First-principles data

PET-MAD-S 1.6 (machine-learned potential) run on orthorhombic ZrTiSi2 (No. 31) finished: E_f = -0.9 eV/atom